Relaxed structures from a DFT study of an ordered monolayer of the phosphonic acid C7H9O3P (R-PO(OH)2 → RPO3H* + H*, R = benzyl, H* on a surface anion) on bare GaN(10-10)

They can include metastable forms, forms that only their symmetry keeps from distorting, and reference structures, such as a clean host or a free molecule. Many lattices were held, and may come from another functional. Learned potentials proposed many of the starting structures, and made any amorphous part.

A slab (14 C, 24 Ga, 18 H, 24 N, 6 O and 2 P atoms), relaxed in rev-vdW-DF2 with the first 24 atoms held:
88
Lattice="-8.053 1.5158 0 -0.3234 -6.0632 0 0 0 36" pbc="T T F"
N -2.652 -5.104 1
N -7.912 -2.072 1
N -5.12 -0.557 1
Ga -7.057 -3.647 1.248
Ga -4.265 -2.131 1.248
Ga -1.473 -0.616 1.248
Ga -1.551 -3.802 1.797
Ga -6.812 -0.77 1.797
Ga -4.02 0.746 1.797
N -5.271 -3.609 1.881
N -2.479 -2.093 1.881
N -7.74 0.939 1.881
N -1.259 -4.341 3.729
N -6.519 -1.309 3.729
N -3.727 0.207 3.729
Ga -0.334 -6.043 3.779
Ga -5.595 -3.012 3.779
Ga -2.803 -1.496 3.779
Ga -2.953 -4.549 4.622
N -6.677 -4.348 4.649
N -3.885 -2.832 4.649
Ga -8.214 -1.517 4.622
N -1.093 -1.316 4.649
Ga -5.422 -0.001 4.622
N -2.651 -5.096 6.502
Ga -6.987 -3.778 6.507
Ga -4.184 -2.268 6.512
N -7.925 -2.067 6.494
Ga -1.401 -0.753 6.517
N -5.122 -0.556 6.479
Ga -1.559 -3.786 7.446
N -5.281 -3.591 7.42
Ga -6.82 -0.751 7.405
Ga -4.033 0.751 7.415
N -7.753 0.97 7.442
N -2.491 -2.067 7.463
N -6.506 -1.315 9.236
Ga -0.327 -6.053 9.299
N -1.251 -4.345 9.328
Ga -5.581 -3.016 9.259
Ga -2.793 -1.492 9.325
N -3.742 0.195 9.265
N -6.659 -4.35 10.145
Ga -2.98 -4.555 10.192
N -3.875 -2.845 10.164
Ga -8.175 -1.505 10.196
N -1.07 -1.339 10.182
Ga -5.434 0.002 10.192
H -6.733 -4.069 11.142
H -4.152 -2.671 11.158
H -1.111 -1.038 11.195
O -3.095 -5.223 11.899
O -7.71 -1.861 11.984
O -5.55 -0.46 11.979
O -5.46 -2.956 12.517
P -6.255 -1.689 12.655
O -0.743 -0.396 12.809
P -2.164 -5.481 13.13
H -0.867 -3.737 13.067
O -1.631 -4.065 13.633
H -3.507 -0.811 14.015
C -6.574 -1.13 14.356
H -7.618 -0.769 14.381
C -2.983 0.068 14.43
H -4.044 -5.179 14.534
H -5.952 -0.23 14.481
H -7.568 -3.7 14.668
H -1.89 -2.313 15.177
C -6.903 -3.39 15.479
C -6.292 -2.128 15.453
C -2.322 -0.271 15.742
C -1.81 -1.557 15.964
C -6.672 -4.264 16.542
C -5.426 -1.778 16.498
H -4.933 -0.802 16.489
H -2.965 -4.378 16.603
H -6.857 0.834 16.564
C -2.561 -5.381 16.765
C -1.227 -1.887 17.19
H -0.825 -2.893 17.343
C -5.813 -3.903 17.584
C -5.183 -2.658 17.555
C -1.989 -5.715 17.995
C -1.16 -0.935 18.211
H -5.632 -4.597 18.409
H -4.494 -2.365 18.352
H -1.938 -4.964 18.788
H -0.706 -1.192 19.171

A slab (14 C, 24 Ga, 18 H, 24 N, 6 O and 2 P atoms), relaxed in rev-vdW-DF2 with the first 24 atoms held:
88
Lattice="8.3763 4.5474 0 -2.4687 4.5474 0 0 0 36" pbc="T T F"
N 0.464 2.475 1
N 3.256 3.991 1
N 6.048 5.507 1
Ga 1.319 0.9 1.248
Ga 4.111 2.416 1.248
Ga 6.903 3.932 1.248
Ga -1.228 2.262 1.797
Ga 1.564 3.777 1.797
Ga 4.356 5.293 1.797
N -2.155 3.97 1.881
N 0.637 5.486 1.881
N 3.429 7.002 1.881
N -0.935 1.723 3.729
N 1.857 3.239 3.729
N 4.649 4.754 3.729
Ga -0.011 0.02 3.779
Ga 2.781 1.536 3.779
Ga 5.573 3.052 3.779
Ga 0.163 3.03 4.622
Ga 2.955 4.546 4.622
N -0.769 4.747 4.649
Ga 5.747 6.062 4.622
N 2.023 6.263 4.649
N 4.815 7.778 4.649
Ga 1.392 0.767 6.508
Ga 4.182 2.281 6.506
N 0.459 2.479 6.484
Ga 6.978 3.795 6.515
N 3.258 3.999 6.491
N 6.043 5.512 6.506
Ga -1.229 2.28 7.427
Ga 1.556 3.792 7.409
N -2.163 3.998 7.441
Ga 4.343 5.305 7.441
N 0.624 5.51 7.434
N 3.409 7.022 7.433
N 1.856 3.234 9.243
Ga -0.006 0.015 9.293
Ga 2.788 1.534 9.281
N -0.918 1.724 9.288
Ga 5.574 3.039 9.283
N 4.64 4.739 9.318
N 4.826 7.756 10.109
Ga 0.174 3.03 10.203
Ga 2.935 4.532 10.222
N -0.76 4.733 10.17
Ga 5.748 6.072 10.187
N 2.033 6.251 10.17
H 4.581 7.922 11.13
H -0.824 5.034 11.161
H 1.846 6.514 11.158
O 0.678 2.631 11.982
O 2.949 3.827 11.958
O 6.082 5.939 11.993
O 6.209 3.425 12.573
P 1.551 3.778 12.707
O 0.84 5.1 12.663
H -0.057 1.367 13.01
P 6.41 4.833 13.049
O 7.943 5.093 13.436
H 4.359 5.25 14.077
H 2.213 2.055 14.186
H -0.775 3.924 14.175
C 1.923 3.112 14.339
C 5.388 5.225 14.483
H 2.427 7.065 14.493
H 2.851 3.621 14.654
H 5.628 6.254 14.798
C -0.436 3.692 15.187
C 0.878 3.268 15.425
C 5.189 2.894 15.478
C 5.512 4.253 15.633
H 6.029 8.759 16.039
C -1.334 3.859 16.246
H 2.517 5.517 16.438
C 2.785 6.569 16.566
C 1.266 2.988 16.745
H 2.287 2.645 16.943
C 5.919 4.711 16.893
H 6.177 5.765 17.022
C -0.934 3.592 17.556
C 0.369 3.147 17.801
C 3.187 7.036 17.82
C 5.992 3.835 17.979
H -1.638 3.731 18.381
H 3.242 6.347 18.667
H 0.693 2.927 18.822
H 6.31 4.212 18.954

A slab (14 C, 24 Ga, 18 H, 24 N, 6 O and 2 P atoms), relaxed in rev-vdW-DF2 with the first 24 atoms held:
88
Lattice="-8.053 1.5158 0 -0.3234 -6.0632 0 0 0 36" pbc="T T F"
N -2.652 -5.104 1
N -7.912 -2.072 1
N -5.12 -0.557 1
Ga -7.057 -3.647 1.248
Ga -4.265 -2.131 1.248
Ga -1.473 -0.616 1.248
Ga -1.551 -3.802 1.797
Ga -6.812 -0.77 1.797
Ga -4.02 0.746 1.797
N -5.271 -3.609 1.881
N -2.479 -2.093 1.881
N -7.74 0.939 1.881
N -1.259 -4.341 3.729
N -6.519 -1.309 3.729
N -3.727 0.207 3.729
Ga -0.334 -6.043 3.779
Ga -5.595 -3.012 3.779
Ga -2.803 -1.496 3.779
Ga -2.953 -4.549 4.622
N -6.677 -4.348 4.649
N -3.885 -2.832 4.649
Ga -8.214 -1.517 4.622
N -1.093 -1.316 4.649
Ga -5.422 -0.001 4.622
N -2.651 -5.099 6.487
Ga -6.985 -3.777 6.51
Ga -4.193 -2.264 6.509
N -7.917 -2.063 6.504
Ga -1.399 -0.753 6.511
N -5.124 -0.55 6.483
Ga -4.354 -5.298 7.409
Ga -1.563 -3.795 7.436
N -5.288 -3.578 7.445
N -2.492 -2.074 7.437
Ga -6.809 -0.753 7.43
N -7.748 0.964 7.44
N -3.738 0.214 9.237
Ga -0.324 -6.061 9.289
N -1.265 -4.361 9.302
Ga -5.594 -3.018 9.298
Ga -2.813 -1.486 9.274
N -6.5 -1.305 9.289
N -1.093 -1.344 10.141
Ga -2.968 -4.569 10.218
N -6.663 -4.37 10.196
N -3.87 -2.85 10.173
Ga -8.202 -1.531 10.197
Ga -5.407 -0.008 10.242
H -4.024 -2.498 11.134
H -1.178 -1.037 11.128
H -6.895 -4.079 11.165
O -2.923 -5.239 11.943
O -7.763 -2.171 11.893
O -4.737 -0.578 11.886
O -7.634 0.271 12.651
P -3.707 0.162 12.848
P -8.133 -1.105 13.013
O -1.655 -2.714 13.073
H -4.816 -3.65 13.215
H -2.197 -1.886 13.42
H -6.042 -4.896 13.591
C -4.981 -4.613 13.732
O -3.101 -0.819 13.806
H -6.349 -1.804 14.402
C -7.449 -1.802 14.53
H -7.758 -2.863 14.556
H -0.543 -0.788 14.931
H -3.69 -2.555 15.018
C -4.649 -4.486 15.204
C -3.981 -3.359 15.697
H -5.222 -0.321 15.737
C -7.842 -1.107 15.82
C -0.353 -1.339 15.857
C -4.706 0.569 16.101
H -7.161 -2.777 17.015
C -7.606 -1.776 17.03
H -1.465 -5.811 17.081
C -3.691 -3.244 17.06
C -0.683 -0.741 17.076
H -3.157 -2.36 17.419
C -4.425 0.685 17.462
C -4.075 -4.252 17.946
H -4.741 -0.109 18.143
C -7.925 -1.174 18.248
C -0.44 -1.413 18.274
H -3.849 -4.162 19.011
H -7.732 -1.711 19.18
H -0.696 -0.944 19.228

A slab (14 C, 24 Ga, 18 H, 24 N, 6 O and 2 P atoms), relaxed in rev-vdW-DF2 with the first 24 atoms held:
88
Lattice="-8.053 1.5158 0 -0.3234 -6.0632 0 0 0 36" pbc="T T F"
N -2.652 -5.104 1
N -7.912 -2.072 1
N -5.12 -0.557 1
Ga -7.057 -3.647 1.248
Ga -4.265 -2.131 1.248
Ga -1.473 -0.616 1.248
Ga -1.551 -3.802 1.797
Ga -6.812 -0.77 1.797
Ga -4.02 0.746 1.797
N -5.271 -3.609 1.881
N -2.479 -2.093 1.881
N -7.74 0.939 1.881
N -1.259 -4.341 3.729
N -6.519 -1.309 3.729
N -3.727 0.207 3.729
Ga -0.334 -6.043 3.779
Ga -5.595 -3.012 3.779
Ga -2.803 -1.496 3.779
Ga -2.953 -4.549 4.622
N -6.677 -4.348 4.649
N -3.885 -2.832 4.649
Ga -8.214 -1.517 4.622
N -1.093 -1.316 4.649
Ga -5.422 -0.001 4.622
N -2.658 -5.101 6.489
Ga -6.982 -3.78 6.512
Ga -4.196 -2.266 6.507
N -7.921 -2.067 6.491
Ga -1.399 -0.747 6.507
N -5.118 -0.546 6.496
Ga -1.574 -3.789 7.428
N -5.279 -3.592 7.443
N -2.495 -2.066 7.421
Ga -6.819 -0.755 7.412
N -7.751 0.967 7.441
Ga -4.012 0.754 7.453
Ga -0.359 -6.011 9.277
N -1.304 -4.331 9.276
Ga -5.565 -3.029 9.288
Ga -2.807 -1.514 9.266
N -6.512 -1.328 9.26
N -3.718 0.194 9.315
Ga -0.169 -3.023 10.13
N -1.085 -1.327 10.12
N -6.681 -4.365 10.168
N -3.849 -2.86 10.174
Ga -5.439 -0.02 10.208
Ga -2.975 -4.606 10.426
H -6.808 -4.058 11.144
H -4.032 -2.5 11.126
H -1.263 -1.043 11.099
O -1.604 -5.103 11.868
O -4.159 -4.888 12.026
O -7.944 -1.767 11.982
O -5.379 -0.752 11.959
O -2.977 -1.211 12.603
P -4.109 -0.196 12.704
P -0.906 -4.117 12.811
H -2.357 -2.36 13.167
H -7.612 -4.396 13.586
O -1.878 -3.197 13.608
C -8.015 -3.491 14.076
H -7.165 -2.831 14.329
H -5.493 -4.95 14.356
C -4.495 0.244 14.417
H -3.922 -2.485 14.68
H -0.849 -1.326 14.686
H -3.527 0.641 14.788
C -0.76 -5.362 15.306
C -5.025 -0.765 15.408
C -4.589 -2.097 15.452
C -0.997 -0.57 15.461
H -0.506 -3.418 16.203
C -0.954 -4.407 16.312
C -5.89 -0.312 16.418
H -6.262 0.716 16.387
C -4.961 -2.929 16.512
H -4.577 -3.951 16.553
C -1.743 -0.88 16.6
H -2.185 -1.872 16.703
C -1.703 -4.713 17.448
C -5.792 -2.457 17.529
C -6.267 -1.146 17.471
C -1.943 0.079 17.594
H -1.845 -3.956 18.224
H -6.943 -0.766 18.243
H -6.079 -3.114 18.354
H -2.538 -0.164 18.478

A slab (7 C, 16 Ga, 9 H, 16 N, 3 O and 1 P atoms), relaxed in rev-vdW-DF2 with the first 16 atoms held:
52
Lattice="5.5842 3.0316 0 -2.4687 4.5474 0 0 0 36" pbc="T T F"
N 0.464 2.475 1
N 3.256 3.991 1
Ga 1.319 0.9 1.248
Ga 4.111 2.416 1.248
Ga -1.228 2.262 1.797
Ga 1.564 3.777 1.797
N -2.155 3.97 1.881
N 0.637 5.486 1.881
N -0.935 1.723 3.729
N 1.857 3.239 3.729
Ga -0.011 0.02 3.779
Ga 2.781 1.536 3.779
Ga 0.163 3.03 4.622
Ga 2.955 4.546 4.622
N -0.769 4.747 4.649
N 2.023 6.263 4.649
Ga 1.384 0.761 6.51
Ga 4.192 2.285 6.509
N 0.449 2.474 6.496
N 3.265 4.002 6.489
Ga 1.562 3.79 7.397
N 0.627 5.504 7.41
N -2.171 3.999 7.465
Ga 4.343 5.307 7.452
Ga 2.794 1.524 9.248
N 1.873 3.228 9.227
Ga 5.572 3.05 9.327
N 4.638 4.749 9.335
Ga 0.191 3.041 10.177
Ga 2.92 4.532 10.228
N -0.747 4.731 10.153
N 2.026 6.244 10.159
H -0.767 5.053 11.142
H 1.739 6.42 11.151
O 0.66 2.656 11.916
O 2.851 4.043 12.026
O 0.417 6.085 12.47
P 2.072 2.799 12.618
H -0.488 1.5 13.738
C 1.626 3.163 14.339
H 0.817 3.913 14.305
C 0.128 1.117 14.556
H 2.154 6.838 14.679
H 2.495 3.62 14.838
C 1.217 1.874 15.021
C 2.969 7.438 15.096
C 1.985 1.362 16.076
C -1.835 3.9 16.139
H 2.836 1.938 16.451
C -0.779 4.664 16.639
H 3.546 5.94 16.551
H -0.162 4.277 17.454

A slab (7 C, 16 Ga, 9 H, 16 N, 3 O and 1 P atoms), relaxed in rev-vdW-DF2 with the first 16 atoms held:
52
Lattice="0.3234 6.0632 0 -5.2608 3.0316 0 0 0 36" pbc="T T F"
N -4.797 5.507 1
N -2.005 7.022 1
Ga -3.942 3.932 1.248
Ga -1.15 5.448 1.248
Ga -1.228 2.262 1.797
Ga -3.697 6.809 1.797
N -2.155 3.97 1.881
N -4.624 8.518 1.881
N -0.935 1.723 3.729
N -3.404 6.27 3.729
Ga -0.011 0.02 3.779
Ga -2.48 4.567 3.779
N -3.561 3.231 4.649
N -0.769 4.747 4.649
Ga -5.098 6.062 4.622
Ga -2.306 7.578 4.622
Ga -3.867 3.8 6.51
Ga -1.079 5.314 6.51
N -4.796 5.516 6.493
N -2.013 7.027 6.493
Ga -1.239 2.284 7.409
Ga -3.701 6.818 7.441
N -4.632 8.534 7.423
N -2.174 4.005 7.453
N -0.93 1.716 9.236
Ga -0.004 0.012 9.259
Ga -2.479 4.569 9.315
N -3.404 6.271 9.326
Ga -2.608 1.529 10.203
Ga 0.14 3.022 10.206
N -3.558 3.214 10.156
N -0.754 4.737 10.154
H -3.818 3.399 11.148
H -0.774 5.056 11.146
O 0.118 2.489 11.98
O -1.822 7.294 11.972
O -4.908 9.077 12.473
P -0.7 1.293 12.61
C -1.023 1.791 14.316
H -1.637 2.703 14.258
H -1.659 0.994 14.745
H -4.36 3.009 15.022
C -5.046 5.052 15.147
C -4.17 3.998 15.447
H -0.171 4.127 15.41
C -4.766 6.327 15.657
C -3.054 4.215 16.257
H -2.381 3.386 16.492
C -3.653 6.541 16.473
C -2.793 5.484 16.778
H -3.464 7.537 16.879
H -1.922 5.647 17.419

A slab (7 C, 16 Ga, 9 H, 16 N, 3 O and 1 P atoms), relaxed in rev-vdW-DF2 with the first 16 atoms held:
52
Lattice="5.5842 3.0316 0 -2.4687 4.5474 0 0 0 36" pbc="T T F"
N 0.464 2.475 1
N 3.256 3.991 1
Ga 1.319 0.9 1.248
Ga 4.111 2.416 1.248
Ga -1.228 2.262 1.797
Ga 1.564 3.777 1.797
N -2.155 3.97 1.881
N 0.637 5.486 1.881
N -0.935 1.723 3.729
N 1.857 3.239 3.729
Ga -0.011 0.02 3.779
Ga 2.781 1.536 3.779
Ga 0.163 3.03 4.622
Ga 2.955 4.546 4.622
N -0.769 4.747 4.649
N 2.023 6.263 4.649
Ga 1.399 0.771 6.51
Ga 4.176 2.278 6.51
N 0.473 2.489 6.496
N 3.241 3.99 6.49
N -2.166 3.991 7.411
Ga 4.347 5.304 7.394
Ga 1.559 3.797 7.452
N 0.62 5.516 7.467
Ga 5.574 3.038 9.249
N 4.648 4.74 9.223
Ga 2.78 1.538 9.329
N 1.865 3.248 9.336
Ga 0.136 3.013 10.178
Ga 2.984 4.575 10.222
N -0.771 4.719 10.161
N 2.032 6.257 10.158
H -1.026 4.928 11.147
H 2.048 6.593 11.153
O 0.245 2.349 11.896
O 3.431 4.416 12.023
O 2.978 7.489 12.495
P -0.692 1.306 12.626
H 1.23 3.566 13.476
C 0.631 3.965 14.295
H 1.726 5.822 14.319
C -0.775 1.807 14.371
H 3.793 4.571 14.711
C -0.427 3.211 14.827
C 0.929 5.237 14.791
H -0.087 1.092 14.857
C -1.134 3.747 15.915
C 0.211 5.761 15.869
H 2.908 2.21 16.257
C -0.81 5 16.443
H 3.628 6.204 16.355
H 1.092 0.847 17.291

A slab (14 C, 40 Ga, 18 H, 40 N, 6 O and 2 P atoms), relaxed in rev-vdW-DF2 with the first 40 atoms held:
120
Lattice="-2.1454 10.6106 0 -8.053 1.5158 0 0 0 36" pbc="T T F"
N -2.328 0.959 1
N -7.589 3.991 1
N -4.797 5.507 1
N -2.005 7.022 1
N -7.266 10.054 1
Ga -6.734 2.416 1.248
Ga -3.942 3.932 1.248
Ga -1.15 5.448 1.248
Ga -6.411 8.479 1.248
Ga -3.619 9.995 1.248
Ga -1.228 2.262 1.797
Ga -6.489 5.293 1.797
Ga -3.697 6.809 1.797
Ga -8.957 9.841 1.797
Ga -6.165 11.357 1.797
N -4.948 2.455 1.881
N -2.155 3.97 1.881
N -7.416 7.002 1.881
N -4.624 8.518 1.881
N -9.885 11.549 1.881
N -0.935 1.723 3.729
N -6.196 4.754 3.729
N -3.404 6.27 3.729
N -8.665 9.302 3.729
N -5.873 10.818 3.729
Ga -0.011 0.02 3.779
Ga -5.272 3.052 3.779
Ga -2.48 4.567 3.779
Ga -7.74 7.599 3.779
Ga -4.948 9.115 3.779
Ga -2.63 1.514 4.622
N -6.354 1.715 4.649
N -3.561 3.231 4.649
Ga -7.89 4.546 4.622
Ga -5.098 6.062 4.622
N -8.822 6.263 4.649
Ga -2.306 7.578 4.622
N -6.03 7.778 4.649
N -3.238 9.294 4.649
Ga -7.567 10.609 4.622
N -2.319 0.963 6.483
Ga -6.662 2.282 6.503
Ga -3.864 3.801 6.511
N -7.599 3.996 6.483
Ga -1.083 5.316 6.513
N -4.789 5.518 6.496
N -2.01 7.032 6.518
Ga -6.341 8.345 6.508
Ga -3.536 9.849 6.523
N -7.282 10.052 6.492
Ga -1.234 2.27 7.427
N -4.956 2.476 7.419
Ga -6.5 5.31 7.392
N -7.439 7.028 7.442
N -4.652 8.531 7.423
Ga -6.169 11.367 7.389
N -9.879 11.585 7.436
N -2.167 3.997 7.462
Ga -3.709 6.832 7.453
Ga -8.967 9.863 7.455
N -6.201 4.734 9.214
N -5.869 10.818 9.21
N -0.93 1.713 9.29
Ga -5.271 3.035 9.256
Ga -2.473 4.563 9.311
Ga -7.733 7.586 9.29
Ga -4.908 9.122 9.3
Ga -2.176 10.587 9.322
N -3.397 6.26 9.357
N -8.659 9.289 9.359
N -3.26 9.324 10.145
Ga -2.626 1.474 10.177
N -6.325 1.689 10.187
N -3.555 3.2 10.158
Ga -7.875 4.516 10.17
Ga -5.13 6.023 10.197
N -8.804 6.23 10.192
N -6.012 7.743 10.157
Ga -2.381 7.715 10.199
Ga -7.511 10.609 10.206
H -3.764 3.471 11.133
H -6.187 8.046 11.13
H -6.488 2.028 11.151
H -8.842 6.486 11.194
O -6.742 10.067 11.843
O -7.398 4.008 11.918
O -5.124 5.171 11.885
O -2.554 1.024 11.974
H -3.01 6.022 12.479
H -8.776 8.615 12.538
P -6.5 5.071 12.684
C -2.904 7.095 12.661
C -1.629 7.699 12.683
O -7.175 6.413 12.801
P -5.905 11.037 12.786
C -4.039 7.827 13.049
H -5.016 7.342 13.086
C -9.575 10.562 13.08
H -8.599 11.044 13.156
O -4.616 1.466 13.436
C -3.925 9.153 13.469
C -2.655 9.758 13.45
H -0.408 0.192 13.761
H -5.836 3.22 14.032
C -5.118 9.909 13.988
H -3.475 3.531 14.123
C -6.068 4.274 14.257
H -5.906 9.221 14.337
C -3.599 4.438 14.723
H -4.827 10.55 14.837
H -6.977 4.318 14.881
C -4.893 4.941 14.928
H -1.487 4.691 15.095
C -2.493 5.079 15.284
C -5.058 6.084 15.722
H -6.064 6.484 15.885
C -2.666 6.224 16.066
C -3.952 6.72 16.289
H -1.8 6.73 16.499
H -4.095 7.612 16.905

A slab (14 C, 40 Ga, 18 H, 40 N, 6 O and 2 P atoms), relaxed in rev-vdW-DF2 with the first 40 atoms held:
120
Lattice="-2.1454 10.6106 0 -8.053 1.5158 0 0 0 36" pbc="T T F"
N -2.328 0.959 1
N -7.589 3.991 1
N -4.797 5.507 1
N -2.005 7.022 1
N -7.266 10.054 1
Ga -6.734 2.416 1.248
Ga -3.942 3.932 1.248
Ga -1.15 5.448 1.248
Ga -6.411 8.479 1.248
Ga -3.619 9.995 1.248
Ga -1.228 2.262 1.797
Ga -6.489 5.293 1.797
Ga -3.697 6.809 1.797
Ga -8.957 9.841 1.797
Ga -6.165 11.357 1.797
N -4.948 2.455 1.881
N -2.155 3.97 1.881
N -7.416 7.002 1.881
N -4.624 8.518 1.881
N -9.885 11.549 1.881
N -0.935 1.723 3.729
N -6.196 4.754 3.729
N -3.404 6.27 3.729
N -8.665 9.302 3.729
N -5.873 10.818 3.729
Ga -0.011 0.02 3.779
Ga -5.272 3.052 3.779
Ga -2.48 4.567 3.779
Ga -7.74 7.599 3.779
Ga -4.948 9.115 3.779
Ga -2.63 1.514 4.622
N -6.354 1.715 4.649
N -3.561 3.231 4.649
Ga -7.89 4.546 4.622
Ga -5.098 6.062 4.622
N -8.822 6.263 4.649
Ga -2.306 7.578 4.622
N -6.03 7.778 4.649
N -3.238 9.294 4.649
Ga -7.567 10.609 4.622
N -2.314 0.967 6.489
Ga -6.665 2.284 6.505
Ga -3.873 3.8 6.508
N -7.601 3.993 6.485
Ga -1.077 5.307 6.52
N -4.8 5.517 6.494
N -2.006 7.031 6.511
Ga -6.338 8.341 6.508
Ga -3.537 9.859 6.514
N -7.275 10.055 6.491
Ga -4.024 0.765 7.384
Ga -1.232 2.288 7.441
N -4.966 2.473 7.427
N -2.187 3.991 7.432
Ga -6.514 5.317 7.408
Ga -3.702 6.814 7.439
N -7.428 7.043 7.43
N -4.629 8.534 7.433
Ga -8.956 9.846 7.45
N -9.887 11.571 7.454
N -6.222 4.733 9.225
N -5.856 10.814 9.208
Ga -8.038 1.545 9.292
N -0.91 1.722 9.317
Ga -5.279 3.056 9.265
Ga -2.418 4.565 9.32
N -3.403 6.266 9.33
Ga -7.78 7.527 9.33
Ga -4.96 9.097 9.264
N -8.653 9.299 9.351
Ga -2.628 1.512 10.153
N -6.318 1.681 10.205
N -3.56 3.202 10.154
Ga -7.931 4.642 10.24
Ga -5.128 6.007 10.179
N -8.849 6.276 10.207
Ga -2.315 7.585 10.23
N -6.01 7.733 10.154
N -3.231 9.29 10.158
Ga -7.502 10.601 10.203
H -3.757 3.506 11.123
H -6.2 8.019 11.129
H -3.429 9.639 11.111
H -6.477 2.051 11.158
O -5.021 5.138 11.848
O -6.723 10.005 11.828
O -2.437 0.806 11.88
O -7.326 4.053 11.951
H -2.88 5.993 12.369
H -8.682 8.595 12.475
C -2.802 7.063 12.583
P -6.359 5.048 12.723
C -9.584 9.192 12.653
P -5.82 10.941 12.737
O -6.926 6.412 12.983
H -4.928 7.276 13.003
C -3.952 7.768 12.995
C -9.493 10.523 13.11
H -8.521 11.013 13.206
O -4.459 1.441 13.353
C -3.854 9.076 13.473
C -2.585 9.691 13.504
H -0.35 0.111 13.863
H -3.25 3.464 13.911
H -5.627 3.129 13.971
C -5.071 9.81 13.967
C -5.844 4.176 14.233
H -5.861 9.105 14.275
C -3.345 4.351 14.543
H -1.214 4.629 14.761
C -4.629 4.831 14.846
H -4.818 10.447 14.831
H -6.711 4.209 14.913
C -2.208 4.991 15.041
C -4.751 5.955 15.675
C -2.34 6.114 15.862
H -5.746 6.342 15.911
C -3.614 6.589 16.183
H -1.452 6.62 16.248
H -3.725 7.464 16.828

A slab (14 C, 40 Ga, 18 H, 40 N, 6 O and 2 P atoms), relaxed in rev-vdW-DF2 with the first 40 atoms held:
120
Lattice="-2.1454 10.6106 0 -8.053 1.5158 0 0 0 36" pbc="T T F"
N -2.328 0.959 1
N -7.589 3.991 1
N -4.797 5.507 1
N -2.005 7.022 1
N -7.266 10.054 1
Ga -6.734 2.416 1.248
Ga -3.942 3.932 1.248
Ga -1.15 5.448 1.248
Ga -6.411 8.479 1.248
Ga -3.619 9.995 1.248
Ga -1.228 2.262 1.797
Ga -6.489 5.293 1.797
Ga -3.697 6.809 1.797
Ga -8.957 9.841 1.797
Ga -6.165 11.357 1.797
N -4.948 2.455 1.881
N -2.155 3.97 1.881
N -7.416 7.002 1.881
N -4.624 8.518 1.881
N -9.885 11.549 1.881
N -0.935 1.723 3.729
N -6.196 4.754 3.729
N -3.404 6.27 3.729
N -8.665 9.302 3.729
N -5.873 10.818 3.729
Ga -0.011 0.02 3.779
Ga -5.272 3.052 3.779
Ga -2.48 4.567 3.779
Ga -7.74 7.599 3.779
Ga -4.948 9.115 3.779
Ga -2.63 1.514 4.622
N -6.354 1.715 4.649
N -3.561 3.231 4.649
Ga -7.89 4.546 4.622
Ga -5.098 6.062 4.622
N -8.822 6.263 4.649
Ga -2.306 7.578 4.622
N -6.03 7.778 4.649
N -3.238 9.294 4.649
Ga -7.567 10.609 4.622
N -2.342 0.965 6.489
Ga -6.655 2.281 6.508
Ga -3.872 3.797 6.519
N -7.585 3.996 6.489
Ga -1.078 5.314 6.51
N -4.802 5.514 6.519
N -2.013 7.025 6.492
Ga -6.329 8.335 6.519
Ga -3.545 9.864 6.506
N -7.261 10.055 6.486
Ga -1.241 2.282 7.392
N -2.173 4.001 7.449
Ga -6.511 5.308 7.433
Ga -3.7 6.842 7.434
N -7.439 7.016 7.425
N -4.623 8.557 7.431
Ga -8.956 9.849 7.409
Ga -6.179 11.36 7.435
N -9.888 11.57 7.423
N -4.963 2.478 7.459
N -0.932 1.715 9.214
N -8.656 9.294 9.24
Ga -0.005 0.013 9.257
Ga -5.269 3.022 9.315
Ga -2.459 4.567 9.304
N -6.209 4.713 9.343
N -3.376 6.266 9.337
Ga -7.689 7.605 9.308
Ga -4.973 9.086 9.321
N -5.891 10.809 9.3
Ga -5.159 6.164 10.048
N -6.013 7.766 10.136
N -3.231 9.296 10.144
Ga -2.613 1.494 10.155
N -6.353 1.68 10.193
N -3.539 3.202 10.17
Ga -7.952 4.538 10.2
N -8.804 6.266 10.166
Ga -2.268 7.619 10.209
Ga -7.572 10.559 10.237
H -3.362 9.597 11.125
H -6.552 1.938 11.176
H -3.673 3.477 11.157
H -8.829 6.577 11.164
O -2.159 0.937 11.857
O -8.148 4.008 11.967
O -1.842 7.509 12.006
O -7.522 10.025 12.006
H -3.762 6.391 12.729
O -7.944 7.55 12.7
P -8.465 8.957 12.696
P -0.953 1.425 12.752
H -6.072 5.388 12.79
C -5.185 4.761 12.939
C -3.902 5.323 12.914
O -0.126 0.271 13.222
C -2.777 4.547 13.242
H -1.783 5.006 13.249
H -6.314 2.938 13.316
C -5.327 3.403 13.273
C -4.21 2.643 13.615
C -2.922 3.209 13.633
H -4.341 1.59 13.887
C -1.742 2.386 14.089
H -8.993 10.717 14.198
C -8.725 9.66 14.352
H -0.957 3.022 14.531
H -3.289 8.798 14.501
H -2.056 1.651 14.848
H -7.749 9.604 14.863
C -1.747 7.425 15.122
C -3.069 7.892 15.075
C -4.085 7.207 15.744
H -5.114 7.574 15.688
C -1.464 6.265 15.855
H -8.489 7.406 15.888
C -2.48 5.583 16.527
C -3.795 6.049 16.469
H -4.592 5.51 16.987
H -2.244 4.679 17.095
